First-principles data

We ran r2SCAN on a Ti vacancy in a stack of monoclinic HfO2(010) between TiN(001) electrodes with 3.7 more O per nm² (at interface 1, in the electrode monolayer next to the oxide, with 5 N–defect and 1 O–defect bonds, 9.4×10¹³ cm⁻²) (remark: one site in one model) and found that its shortest O-N distance across the vacancy is 2.90 angstrom.